Computed values

[DFT-PBEsol] Sn5Cu2Ag (space group Cm): formation energy = 0.05 eV per atom
[hybrid DFT (HSE06)] ordered NaLiSe0.5Te0.5 (space group P4mm): formation energy = -1.20 eV per atom